DFT results

Q: What does r2SCAN give for BiCu4Sb3S8 (Pm, no. 6)?
A: The enthalpy of mixing ΔH_mix from the Pnma end members CuBiS2 and CuSbS2 is 1.288 meV atom⁻¹.